CdI2-type silicon disulfide [P-3m1, trigonal], Mn_{Si}, 1-in-9 replacement | DFT (LDA) (remark: doubtful: it includes the strain energy of another functional's geometry) | substitution energy E_sub: 0.35 eV